According to a mean-field microkinetic model on rev-vdW-DF2 (worse than guessing on published processes), thermal Ir ALD (CpIr(COD) + HCOOH) on Ir(100) (doses: 10 Pa for 2 s then 100 Pa for 10 s, with 5 s purges, cod: 1,5-cyclooctadiene) (remark: this model missed its lab check; the model has no sink for the precursor's carbon, so any that stays limits growth; self-limited growth, with solid C favoured) has a net Ir gain per ALD cycle at a substrate temperature of 400 °C of 0.86 atoms/nm².